Calculated properties

formula, symmetry, functional, largest single-site spin moment (m_max) [Bohr magnetons]
α-TeVO4, P21/c, GGA-PBEsol, 0.781